Calculated properties

| Compound | Space group | Functional | Remark | Energy of mixing from Ca2ZrSnN4 and Ca2ZrSnP4 in the P2/m structure [meV/atom] |
|---|---|---|---|---|
| monoclinic Ca2 N2 P2 Sn1 Zr1 | P2/m, No. 10 | DFT-r2SCAN | doubtful: the cell and its end members may not have kept one structure | 327.7 |